MnRu5Ir6 (Cmmm), Mössbauer signal from 193Ir nuclei / r2SCAN / site-averaged isomer shift δIS (rel. to Ir metal) 0.76 mm/s